Computed values

When La5Rh2In (I4/mcm) is calculated with r²SCAN, the magnetization is 0.064 T and the spin polarization at the Fermi level is -8 %. When Np2BrCl8 (C2/m) is calculated with r2SCAN+rVV10, the magnetization is 0.16 T and the spin polarization at the Fermi level is 100 %.